Calculations on a freestanding HfO$_2$ membrane with ($\bar{1}$11) faces and 5 cation layers, derived from the monoclinic P21/c polymorph (NH$_3$ adsorbed on both faces, 3 per 44 Å² on each) with r2SCAN+rVV10 (remark: not checked against measurements) yield an in-plane surface stress τ in the direction of the 6.69 Å cell vector (positive in tension) of 0.73 N/m, a surface stress component perpendicular to the 6.69 Å axis (positive in tension) of 0.38 N/m and a magnitude of the surface shear stress along the 6.69 Å cell edge of 0.21 N/m.